Calculated properties

At the PET-OMat-S (machine-learned potential) level, the Y_Hf defect in Hf1 O4 Si1 (I4₁/amd) (1 in 6) shows a substitutional energy of 2.12 eV. At the PET-MAD-S 1.6 (machine-learned potential) level, the Pt1 W1(1 0 1) surface (P4/mmm) (11.4 Å film) shows a γ_surf of 2.41 J m-2. At the GGA-PBE level, the neutral V_Ga defect (site 1 of 2) in ordered In₀.₅GaAl₀.₅O₃ (R3) (40-atom cell) shows a net spin magnetic moment per cell of 2.999 μB and a largest on-site spin moment of 0.343 μB. According to PBE+rVV10L, the neutral Si_Co defect in Co2 Ni1 Si6 (I4/mmm) (45-atom cell, from the pure elements) (remark: doubtful: it includes the strain energy of another functional's geometry) has an energy of formation of 2.85 eV. At the r²SCAN level, ordered Ta₀.₅Nb₀.₅P (Cm) shows a unit-cell edge length a of 15.18 angstrom, a b of 3.329 angstrom and a lattice parameter c of 10.00 angstrom. According to PET-OMat-S (machine-learned potential), Pd1 Si2 Ti1 (P2₁/m) has a Hill-averaged shear modulus GH of 41.48 GPa, a Young's modulus (Voigt–Reuss–Hill average) of 113.1 GPa, a Poisson's ratio (Voigt–Reuss–Hill average) of 0.363, a longitudinal sound velocity vl (polycrystalline) of 5.789 km s⁻¹, a polycrystalline transverse sound velocity of 2.682 km s⁻¹ and a Debye temperature from elastic constants of 363.4 K. At the HSE06@PBE level, the Al1 B1 N2(112̄0) surface (R3m) (8.6 Å film) shows a calculated direct gap Eg,dir of 3.835 eV. According to LDA (VWN), the Zn_Si defect in A15 V₃Si (Pm3̄n) (25% Zn) (remark: doubtful) has an electronic DOS in a window of about ±0.4 eV centered on the Fermi energy of 1.255 states/eV per atom. According to GGA-PBE, the Al4 Cu1 Ru1(1 0 0) surface (P4/nmm) (4.1 Å film) has a work function φ of 4.37 eV. At the GFN1-xTB (tight binding) level, the Bi_Sn defect in ordered Sn₀.₁₂₅Si₀.₃₇₅Ge₀.₅ (P3m1) (1 in 4) shows an electronic DOS in a window of about ±0.4 eV centered on the Fermi energy of 0.166 states/eV per atom. At the RPBE level, a two-dimensional (2D) nanosheet of Hf1 Nb1 S4 (P2/m) (1 layer) shows an electronic DOS in a window of about ±0.2 eV centered on the Fermi energy of 0.410 states/eV per atom. According to GGA-PBEsol, P4 Sr3 (Fdd2) has a calculated Eg of 0.82 eV. According to r²SCAN, the C_N defect (site 3 of 6) in Hf1 N6 Ti1 Zr4 (Cm) (1 in 18) has a unit-cell edge length a of 12.15 angstrom, a b of 3.149 angstrom, a lattice parameter c of 7.691 angstrom, an average nearest-neighbor distance at the 6-coordinate dopant site of 2.277 angstrom and a relative change in volume per atom of 0.456 %. At the r²SCAN level, the Hg_Al defect in ordered Ga₀.₅Al₀.₅As (P3m1) (under -0.8% of biaxial strain in the (0001) plane, 1 in 9) (remark: doubtful: it includes the strain energy of another functional's geometry) shows a substitutional energy of 2.32 eV. At the vdW-DF-cx level, the (010) surface of AgCuS (Cmcm) (6.7 Å film) shows a conduction band minimum below the vacuum level of 4.46 eV. According to r²SCAN, Mo1 Re1 S2 Se2 (P1) (remark: doubtful: the cell's symmetry or starting geometry may have kept it from a lower structure) has an electronic DOS in a window of about ±0.4 eV centered on the Fermi energy of 0.389 states/eV per atom. According to GGA-PBE, the β-Sn₃N₄(0001) surface (5.2 Å film) (remark: doubtful: it includes the strain energy of another functional's geometry) has a γ_surf of 1.52 J m-2. At the GGA-PBEsol level, the Al1 Ir2 Si2(101̄0) surface (P3̄m1) (7.1 Å film) shows a ⟨dNN⟩ of 2.374 angstrom, a separation of the film's two opposite outermost atomic planes of 5.678 angstrom and a minimum interatomic distance of 2.354 angstrom. At the MACE-MPA-0 (machine-learned potential) level, the neutral Zr_Hf defect in Hf1 N3 Zr2 (P2₁/m) (24-atom cell, from the pure elements) shows an energy of formation of 0.12 eV. At the PBEsol+D3 level, the neutral Si_P defect (site 1 of 3) in a sheet of P1 Si1 (36-atom cell, P-rich) (remark: doubtful: it includes the strain energy of another functional's geometry) shows an energy of formation of 2.11 eV. In experiments on bulk MgTe (β, wurtzite, P63mc), the band gap is 3.49 eV (direct). At the GGA-PBE level, the wurtzite MgTe(101̄0) surface (4.0 Å film) shows a calculated Eg of 2.93 eV. At the r²SCAN level, a two-dimensional (2D) nanosheet of Se4 Sn1 Zr1 (P2/m) (1 layer) shows an electronic DOS in a window of about ±0.2 eV centered on the Fermi energy of 0.164 states/eV per atom. According to GGA-PBEsol, Co1 Ge2 Pd1 (Pmn2₁) has an electronic DOS in a window of about ±0.2 eV centered on the Fermi energy of 0.370 states/eV per atom. According to GGA-PBE, ordered Ga₀.₇₅Al₀.₂₅P₀.₇₅As₀.₂₅ (R3m) (remark: doubtful: it includes the strain energy of another functional's geometry) has a formation energy per atom of -0.43 eV/atom.